DFT results

BaCuSn2Ge in I4mm by LAK (remark: doubtful: it includes the strain energy of another functional's geometry) -> ΔEf -0.26 eV per atom
Sr2Pt2GaGe in P4mm by SevenNet-l3i5 (machine-learned potential) (remark: doubtful: it relaxed to a cell whose proportions differ from the given one's by over 8%) -> C44 12.78 GPa, Poisson's ratio (Hill) 0.342, polycrystalline longitudinal sound velocity 2.626 km s⁻¹, aggregate shear-wave velocity VS 1.287 km s⁻¹, ΘD (elastic) 145.6 K
Mg2Zn3Te5 in I-4m2, +1.5% uniaxial strain along [110] by r²SCAN -> volume per atom 30.7 A^3/atom
LaAgO3 in Ama2 by SevenNet-l3i5 (machine-learned potential) -> volume per atom 15.5 A^3/atom
ordered In0.2Ga0.4Al0.4Sb in I-4m2 by GGA-PBEsol (remark: without LO-TO splitting) -> highest Γ-point phonon frequency 328 cm-1
ordered Hf0.5Ti0.5Se2 in Pmn2_1 by MACE-MPA-0 (machine-learned potential) -> volume per atom 26.1 A^3/atom
SrMgTi2N4 in P4mm by r²SCAN (remark: doubtful) -> electron band mass 0.32 mₑ
half-Heusler HfPdSn in F-43m by LDA (VWN) -> calculated Eg^dir 1.250 eV